Calculated properties

Task: estimate the OFR2 result for Ca2Ir3Rh [R-3m].
Answer: mean atomic volume 17.5 Å³/atom

Task: estimate the r²SCAN result for MgAsP [Pna2_1, no. 33].
Answer: mean atomic volume 25.0 Å³/atom